First-principles data

α-cristobalite SiO2(101) with 4.9 single Si-OH groups per nm², reaction O-Co(C5H5)* + H2O + H2O → O-Co(OH)* + CpH + H2O (co-reactant's ligand exchange; following O-H* + CoCp2 → O-Co(C5H5)* + CpH; the grafted Co is bonded to one O and one OH of the surface), 1.63 nm² surface cell / transition-state theory on RPBE//r2SCAN+rVV10 (remark: r2SCAN+rVV10 missed its lab check on barriers; a spin crossing wasn't calculated; the products lie above the transition state; the reference surface isn't in its lowest form; the reference surface relaxed to a lower form) / log10 of the rate constant in s⁻¹ from the adsorbed state at 100 °C -3.5 / log10 of the rate constant in s⁻¹ from the adsorbed state at 200 °C -0.5 / log10 of the rate constant in s⁻¹ from the adsorbed state at 300 °C 1.5 / log10 of the rate constant in s⁻¹ from the adsorbed state at 400 °C 2.8
otherwise clean Si(001)-2×1, strained by +1.5% in its plane, reaction SiH2* → SiH* + H* (decomposition of an adsorbed fragment; the group's H moves to a surface Si atom that is two bonds from its site) bridging the two atoms of one dimer (Si and Si), 2.44 nm² cell / transition-state theory on rev-vdW-DF2//r2SCAN+rVV10 (remark: r2SCAN+rVV10 missed its lab check on barriers; the path was followed in a higher electronic state) / log10[k(400 °C)/s⁻¹] 4.9 / log10[k(600 °C)/s⁻¹] 6.7 / log10[k(800 °C)/s⁻¹] 7.9 / log10[k(1000 °C)/s⁻¹] 8.7
otherwise clean Si(001)-2×1, reaction F* + H* → HF(g) (recombinative desorption) at neighbouring atoms of two dimers in one row (Ge-F and Ge-H), 2.36 nm² cell / transition-state theory on rev-vdW-DF2//r2SCAN+rVV10 (remark: r2SCAN+rVV10 missed its lab check on barriers; a state with two lone dangling bonds may have a lower, spin-polarized form) / log10[k(400 °C)/s⁻¹] 4.6 / log10[k(600 °C)/s⁻¹] 6.6 / log10[k(800 °C)/s⁻¹] 7.8 / log10[k(1000 °C)/s⁻¹] 8.7